First-principles data

- Ag2Mg4Ga2Se3S5 (P1): DFT (PBEsol) energy of mixing from AgMg2GaS4 and AgMg2GaSe4 in the Pmn21 structure 1.585 meV/atom